DFT results

PBEsol run on YScIn2N4 (R-3m, rhombohedral) finished: atomic volume = 13 Å3/atom
BEEF-vdW run on Mo5RuAgAl (Pmm2, orthorhombic) finished: atomic volume = 16 Å3/atom
SevenNet-0 (machine-learned potential) run on BaSrMgWO6 (F-43m, cubic), under 2.5 GPa finished: atomic volume = 13 Å3/atom
r2SCAN-L run on La3MnSb (P4mm, tetragonal) finished: atomic volume = 29 Å3/atom